Simulation summary

Task: estimate the r2SCAN result for Zn$_{2}$Ga$_{2}$O$_{5}$ (Cmcm).
Answer: D$_{calc}$ 5.55 g/cm^3, decomposition energy (negative if stable) 97 meV/atom and cohesive energy of the solid 4.37 eV atom⁻¹

Task: estimate the r2SCAN result for MgHgSi$_{2}$P$_{4}$ (I$\bar{4}$).
Answer: D$_{calc}$ 4.02 g/cm^3, decomposition energy (negative if stable) -6 meV/atom and cohesive energy of the solid 3.47 eV atom⁻¹

Q: What does r2SCAN give for MgNbN$_{2}$ (R$\bar{3}$m)?
A: The D$_{calc}$ is 5.78 g/cm^3, the decomposition energy (negative if stable) is 90 meV/atom, the cohesive energy of the solid is 5.65 eV atom⁻¹ and the DOS(E$_{F}$) is 0.30 per eV per atom.

Task: estimate the r2SCAN+rVV10 result for YZr2Sn (Cmcm).
Answer: D$_{calc}$ 6.35 g/cm^3, decomposition energy (negative if stable) -10 meV/atom, cohesive energy of the solid 5.48 eV atom⁻¹ and DOS(E$_{F}$) 0.50 per eV per atom

Task: estimate the r2SCAN+U result for AuVO$_{4}$ (P$\bar{1}$).
Answer: D$_{calc}$ 7.20 g/cm^3 and decomposition energy (negative if stable) 70 meV/atom

Task: estimate the r2SCAN result for Sr2AmZrO6 (P4/mmm).
Answer: D$_{calc}$ 6.54 g/cm^3, decomposition energy (negative if stable) 132 meV/atom and cohesive energy of the solid 6.07 eV atom⁻¹

Task: estimate the r2SCAN+rVV10 result for Gd$_{3}$InO$_{6}$ (R$\bar{3}$).
Answer: D$_{calc}$ 7.59 g/cm^3, decomposition energy (negative if stable) 8 meV/atom and cohesive energy of the solid 6.55 eV atom⁻¹

Q: What does r2SCAN+U+rVV10 give for quadruple perovskite NdCu3Fe4O12?
A: The D$_{calc}$ is 6.19 g/cm^3 and the decomposition energy (negative if stable) is 15 meV/atom.

Task: estimate the r2SCAN+U+rVV10 result for CuCdVO$_{4}$ (Cmcm).
Answer: D$_{calc}$ 5.57 g/cm^3 and decomposition energy (negative if stable) 9 meV/atom

Task: estimate the HSE06 result for KTbO2 (R-3m).
Answer: D$_{calc}$ 5.86 g/cm^3 and decomposition energy (negative if stable) -146 meV/atom
Experiment gives it a density of 5.84 g/cm³ (α-NaFeO2 type, X-ray density).

Task: estimate the r2SCAN+U result for BaNd$_{2}$NiO$_{5}$ (Immm).
Answer: D$_{calc}$ 7.00 g/cm^3 and decomposition energy (negative if stable) -9 meV/atom

Task: estimate the r2SCAN+rVV10 result for NdBi$_{3}$S$_{6}$ (P2$_{1}$/m).
Answer: D$_{calc}$ 6.25 g/cm^3 and decomposition energy (negative if stable) 2 meV/atom

Q: What does r2SCAN+U give for Pb2MnWO6 (Fm-3m)?
A: The D$_{calc}$ is 9.36 g/cm^3 and the decomposition energy (negative if stable) is 44 meV/atom.

Q: What does r2SCAN give for Sc4Te3 (Cmmm)?
A: The D$_{calc}$ is 5.04 g/cm^3, the decomposition energy (negative if stable) is 210 meV/atom, the cohesive energy of the solid is 4.22 eV atom⁻¹ and the DOS(E$_{F}$) is 0.83 per eV per atom.

Q: What does r2SCAN give for Pt$_{2}$In (I4$_{1}$/amd)?
A: The D$_{calc}$ is 16.75 g/cm^3, the decomposition energy (negative if stable) is 57 meV/atom, the cohesive energy of the solid is 5.05 eV atom⁻¹ and the DOS(E$_{F}$) is 0.46 per eV per atom.

Task: estimate the r2SCAN+U result for YbCu$_{3}$Mn$_{4}$O$_{12}$ (Im$\bar{3}$).
Answer: D$_{calc}$ 6.76 g/cm^3, decomposition energy (negative if stable) 14 meV/atom and DOS(E$_{F}$) 0.31 per eV per atom

Task: estimate the r2SCAN result for SrAgP (P63/mmc).
Answer: D$_{calc}$ 5.38 g/cm^3, decomposition energy (negative if stable) -56 meV/atom and cohesive energy of the solid 3.58 eV atom⁻¹

Q: What does r2SCAN give for Ba$_{7}$Pd$_{5}$ (C2/m)?
A: The D$_{calc}$ is 5.61 g/cm^3, the decomposition energy (negative if stable) is 38 meV/atom, the cohesive energy of the solid is 3.38 eV atom⁻¹ and the DOS(E$_{F}$) is 0.50 per eV per atom.

Task: estimate the r2SCAN result for low-temperature covellite (CuS).
Answer: D$_{calc}$ 4.74 g/cm^3, decomposition energy (negative if stable) 8 meV/atom, cohesive energy of the solid 3.70 eV atom⁻¹ and DOS(E$_{F}$) 0.28 per eV per atom
In experiments on CuS (P63/mmc), the cohesive energy is 670.2 kJ/mol (standard enthalpy of atomisation at 298 K). In experiments on CuS (covellite, P63/mmc), the density is 4.7 g/cm³.

Task: estimate the r2SCAN result for LiY$_{12}$Co$_{6}$ (Im$\bar{3}$).
Answer: D$_{calc}$ 5.06 g/cm^3, decomposition energy (negative if stable) 37 meV/atom, cohesive energy of the solid 4.21 eV atom⁻¹ and DOS(E$_{F}$) 0.94 per eV per atom

Task: estimate the r2SCAN result for Ta$_{5}$Nb$_{3}$ (P4/mmm).
Answer: D$_{calc}$ 13.61 g/cm^3, decomposition energy (negative if stable) 9 meV/atom, cohesive energy of the solid 7.38 eV atom⁻¹ and DOS(E$_{F}$) 1.31 per eV per atom

Q: What does r2SCAN+rVV10 give for Hf$_{2}$Sb$_{3}$Te (Pnnm)?
A: The D$_{calc}$ is 9.70 g/cm^3, the decomposition energy (negative if stable) is 112 meV/atom, the cohesive energy of the solid is 4.56 eV atom⁻¹ and the DOS(E$_{F}$) is 0.37 per eV per atom.

Task: estimate the r2SCAN result for BaMn$_{2}$As$_{2}$ (P$\bar{3}$m1).
Answer: D$_{calc}$ 5.26 g/cm^3, decomposition energy (negative if stable) 80 meV/atom and cohesive energy of the solid 3.76 eV atom⁻¹

Task: estimate the HSE06 result for ErZnAsO (P4/nmm).
Answer: D$_{calc}$ 7.93 g/cm^3 and decomposition energy (negative if stable) -3 meV/atom